DFT results

compound	symmetry	method	remark	energy of mixing from Pd2ZnSi2 and Ag2ZnSi2 in the C2/m structure [meV/atom]
ZnPdAgSi2	#5	rev-vdW-DF2	doubtful: it includes the strain energy of another functional's geometry	8.944